Calculations on Mn4NiTa5 (space group P4/mmm) (+3% biaxial strain in (001), no Poisson relaxation) with r²SCAN yield a DOS within ~0.2 eV of EF of 0.607 states/eV per atom, an E_strained − E_unstrained of 42.35 meV atom⁻¹ and an average in-plane stress (tensile positive) of 15.02 GPa. Calculations on B2FePd (space group Imma) with MACE-MPA-0 (machine-learned potential) yield a GH of 54.39 GPa, a VRH Young's modulus of 149.6 GPa, a Poisson's ratio (Hill) of 0.375, a polycrystalline P-wave velocity of 5.721 km s⁻¹, a polycrystalline transverse sound velocity of 2.561 km s⁻¹ and a ΘD (elastic) of 410.4 K. Calculations on Ba2CuPt (space group Amm2) with r²SCAN yield an incompressibility of 30 GPa. Calculations on As2Ga2NSb (space group Imm2) with mBEEF yield an average volume per atom of 20.8 Å³/atom. With PET-OMat-S (machine-learned potential), we obtain for H5InK2 (space group P4/mmm) a min. optical phonon freq. at Γ (imag. as negative) of 63.68 1/cm. With r2SCAN+rVV10, we obtain for O2PbS2SrZn2 (space group P3m1) (+2.4% axial strain along [11-20] at fixed cross-section) a nearest-neighbor distance averaged over all atoms of 2.154 Å, a distance from oxygen to the closest atom in its first coordination shell of 1.908 Å and a maximum first-shell O–neighbour separation r_max of 1.926 Å. Calculations on Al5MoNiTi (space group Pmm2) with TPSS yield a DOS within ~0.2 eV of EF of 0.580 states/eV per atom. Calculations on ordered In0.5Ga0.5As (space group Fd-3m) with HSE yield a calculated E_gap of 0.00 eV. When In0.5Ga0.5As (alloy, F-43m) is measured, the band gap is 0.81 eV.